Computed values

TaWMo2C4 (P3m1), -1% biaxial strain in the (0001) plane by MACE-MPA-0 (machine-learned potential) => volume per atom 10.5 A^3/atom
Ga8Te5Se3 (Pm), Pm ordering, 19% unlike pairs by r2SCAN+D3(BJ) => calculated energy band gap 0.79 eV
C3H9ClSi (P2_1/m), external pressure of 1.5 GPa by r2SCAN+rVV10 => calculated energy band gap 6.69 eV
hcp argon, external pressure of 1 GPa by HSE06+D3 (remark: doubtful: two programs disagree under rVV10) => hole effective mass (harmonic mean over directions) 2.552 m₀
Ta2Ru4CoNi (P4/mmm), -2% uniaxial deformation along [001] by mBEEF => density of states N(E) averaged over approximately EF ± 0.2 eV 0.904 states/eV per atom, uniaxial normal stress (compression negative) -3.583 GPa
lithium hexafluoromolybdate(IV) (Li2MoF6) (P312), (0001) in-plane biaxial strain of -1.5%, no out-of-plane cell relaxation by OFR2 (remark: doubtful: the cell isn't fully relaxed) => net spin moment 0.22 μ_B/atom
vanadium monoselenide (VSe) (Cmcm), -1.5% uniaxial deformation along [010] by HSE06 => net spin moment 0.00 μ_B/atom
TiTlBr6 (R-3) by rSCAN => calculated energy band gap 0.00 eV
Pb2ScBiO6 (Fm-3m), on the lattice of Pb2ScNbO6 by r2SCAN (remark: doubtful) => hole effective mass (harmonic mean over directions) 0.888 m₀
Cd2SSe (Pmmn) by LDA => density of states N(E) averaged over approximately EF ± 0.4 eV 0.298 states/eV per atom
triniobium aluminide (Nb3Al) (P4/mmm), shear strain of +4.5% between the [110] and [001] directions by PBEsol => density of states N(E) averaged over approximately EF ± 0.2 eV 0.654 states/eV per atom, strain energy 6.131 meV atom⁻¹, τ 2.678 GPa
In3RbNa2BiAs (P3m1) by r2SCAN => density of states N(E) averaged over approximately EF ± 0.2 eV 0.143 states/eV per atom
Pd5Zn3 (Cmmm), +3% (010) biaxial strain by LAK => density of states N(E) averaged over approximately EF ± 0.2 eV 0.315 states/eV per atom
SnGeSi2O8 (Pm) by PBEsol => me* 0.33 m₀
Cs2CaSnO4 (P-1), chemically ordered, P2/m by r2SCAN => volume per atom 17.6 A^3/atom
CaAu5Ge2 (Immm) by HSE06 (remark: doubtful: it includes the strain energy of another functional's geometry) => E_form -0.25 eV/atom
C8H18N2Te4 (C2/m), at 1 GPa by rev-vdW-DF2 => me* 1.45 m₀
Ta3CrAl2C2 (P3m1) by HISS => C33 351.0 GPa, C44 181.7 GPa, Poisson's ratio νH in the Hill approximation 0.235, isotropic aggregate VP 6.149 km/s, shear sound speed (polycrystalline) 3.619 km/s, elastic-constant Debye temperature TD 504.5 K
MgCdZn2Te4 (Amm2) by EV93 => hole effective mass (harmonic mean over directions) 0.309 m₀
rhenium triboride (ReB3) (R-3m), -1.5% (0001) biaxial strain by LDA => density of states N(E) averaged over approximately EF ± 0.2 eV 0.303 states/eV per atom
Fe3Ni (Cmmm) by RPA@PBEsol (remark: doubtful: it includes the strain energy of another functional's geometry) => E_form -0.04 eV/atom
Pb5HgS6 (C2/m) by HSE06 => calculated energy band gap 1.09 eV
C14H24CoN2O15As4 (C2/c), at the lattice parameters of C14H24CoN2O15P4 by HSE06 (remark: doubtful: the run may have ended in a false, metastable or unconverged electronic or spin state) => net spin moment 0.02 μ_B/atom
Nb3Cr2Mo4 (P-3m1) by HSE06 => volume per atom 15.2 A^3/atom